Crystal	System	Functional	Result
solid Zr(C5H4Me)2Cl2	molecular crystal, space group Pnma, 4 formula units per primitive cell, hypothetical packing copied from the Hf analogue	rev-vdW-DF2	mean Zr-Cl bond length 2.462 Å; mean Zr-C bond length 2.519 Å; shortest intermolecular C-H contact 2.67 Å; shortest intermolecular Cl-H contact 2.79 Å; shortest intermolecular Cl-C contact 3.54 Å; shortest intermolecular Zr-Cl contact 4.13 Å
solid Zr(C9H13)(C5H5)Cl2 (C9H13 has SMILES CCCCc1ccc[cH-]1)	molecular crystal, space group Pna21, 4 formula units per primitive cell	rev-vdW-DF2	mean Zr-Cl bond length 2.455 Å; mean Zr-C bond length 2.519 Å; shortest intermolecular Cl-H contact 2.62 Å; shortest intermolecular H-H contact 2.17 Å; shortest intermolecular C-H contact 2.80 Å; shortest intermolecular Zr-Cl contact 4.27 Å